{"formula": "tetragonal Cu1 Nb7", "sg": "I4/mmm, No. 139", "case": "+3.6% [001]/[100] shear strain", "xc": "GGA-PBEsol", "electronic density of states near the Fermi level (within about 0.2 eV) [states/eV per atom]": 1.030, "E_strained − E_unstrained [meV atom⁻¹]": 3.455, "shear component of the stress tensor [GPa]": 1.694}